First-principles data

r²SCAN run on NiPS (P213), (100) surface, ending in PS over 2 Ni finished: γ_surf = 0.5 J/m2